Calculated properties

[r²SCAN+SOC] WMoN in P2/m: heat of formation = -0.21 eV/atom
[DFT (r2SCAN)] MgPb3Sn2Te6 in C2/m: heat of formation = -0.49 eV/atom
[r²SCAN+SOC] Cu2ZnY2Se5 in Cm (remark: doubtful: it includes the strain energy of another functional's geometry): heat of formation = -1.12 eV/atom
[DFT (PBEsol)] Cs₂MgI₃Br in Immm: heat of formation = -1.61 eV/atom